First-principles data

Crystal; Space group; Case; Functional; Remark; Result
Al3Sc; Pm-3m; Fe on Sc's site at the superlattice intrinsic stacking fault on (111), with a shift of 1/3[-1-12]; r2SCAN meta-GGA; "not checked against measurements; the reference site may not be converged"; "E_seg at the site nearest the fault plane, negative for binding -0.207 eV; segregation energy at the lowest-energy site near the fault (negative = bound) -0.263 eV; change in fault energy per 1% of sites, estimated for a dilute random solid solution -3.4 mJ/m²"
cubic SiC (silicon carbide); F4̄3m; As substituting for C at the (110) antiphase boundary, after shear displacement parallel to the boundary plane, starting from the ideal structure, defect charge q = +1; r2SCAN meta-GGA; "not checked against measurements; the reference site may not be converged"; E_seg at the site nearest the fault plane, negative for binding -1.490 eV
cubic Nb (niobium); Im3̄m; S substituting for Nb at the (112) coherent twin boundary, after in-plane rigid-body translation from the ideal configuration; r2SCAN meta-GGA; "not checked against measurements; a lower structure may be missing"; "E_seg at the site nearest the fault plane, negative for binding -0.216 eV; segregation energy at the lowest-energy site near the fault (negative = bound) -0.349 eV"
single Ti-for-Si substitution 2.1 Å under the terminating Sc plane of ScSi(010); -; axes c < a < b, Ti relaxes off the site; rev-vdW-DF2; "this method missed its lab check on pure metals; a host atom moved far off its site; reference state: run without spin, though it may be magnetic"; E_seg (vs. equivalent site 5.4 Å deep, negative when this site is preferred) -0.17 eV
hexagonal CdS (cadmium sulfide); P6₃mc; nitrogen on a sulfur site at an I2-type (0001) stacking fault, defect charge of -1; HSE06 on r2SCAN geometries; not checked against measurements; "dopant segregation energy at the site closest to the fault plane, taken from the side of the polar fault with the lower dopant energy, negative values meaning segregation is favored 0.054 eV; dopant segregation energy at the most favorable site near the fault, taken from the side of the polar fault with the lower dopant energy, negative values meaning segregation is favored 0.020 eV"
hexagonal InN (indium nitride); P6₃mc; Sc_In at the (0001) I1 stacking fault, defect charge of 0; PBEsol on r2SCAN geometries; not checked against measurements; "E_seg at the site nearest the fault plane, negative for binding 0.020 eV; segregation energy at the lowest-energy site near the fault (negative = bound) 0.001 eV"
hexagonal Hf (hafnium); P6₃/mmc; lanthanum on a hafnium site at an I2-type (0001) stacking fault; r2SCAN meta-GGA; not checked against measurements; E_seg at the site nearest the fault plane, negative for binding -0.356 eV
hexagonal GaN (gallium nitride); P6₃mc; sulfur on a nitrogen site at an I2-type (0001) stacking fault, defect charge of +1; PBEsol on r2SCAN geometries; not checked against measurements; "dopant segregation energy at the site closest to the fault plane, taken from the side of the polar fault with the lower dopant energy, negative values meaning segregation is favored 0.029 eV; dopant segregation energy at the most favorable site near the fault, taken from the side of the polar fault with the lower dopant energy, negative values meaning segregation is favored -0.006 eV"
cubic Pt (platinum); Fm3̄m; Ag substituting for Pt at the (111) coherent twin boundary; RPBE on r2SCAN geometries; not checked against measurements; "E_seg at the site nearest the fault plane, negative for binding -0.023 eV; segregation energy at the lowest-energy site near the fault (negative = bound) -0.041 eV"
cubic BN (boron nitride); F4̄3m; Si substituting for B at the (111) coherent twin boundary, rotational twin, charge state +1; r2SCAN meta-GGA; not checked against measurements; "dopant segregation energy at the site closest to the fault plane, taken from the side of the polar fault with the lower dopant energy, negative values meaning segregation is favored -0.032 eV; dopant segregation energy at the most favorable site near the fault, taken from the side of the polar fault with the lower dopant energy, negative values meaning segregation is favored -0.129 eV"
cubic AlAs (aluminum arsenide); F4̄3m; Si_As at the (111) intrinsic stacking fault, defect charge of -1; PBEsol on r2SCAN geometries; not checked against measurements; "dopant segregation energy at the site closest to the fault plane, taken from the side of the polar fault with the lower dopant energy, negative values meaning segregation is favored 0.023 eV; dopant segregation energy at the most favorable site near the fault, taken from the side of the polar fault with the lower dopant energy, negative values meaning segregation is favored -0.003 eV"
one Ge atom filling a single Al vacancy in the top atomic layer of the Al-terminated (100) facet of NiAl; -; -; RPBE on rescaled rev-vdW-DF2 geometries; the same calculation in rev-vdW-DF2 missed its lab check on pure metals; E_seg (vs. equivalent site 5.7 Å deep, negative when this site is preferred) -1.05 eV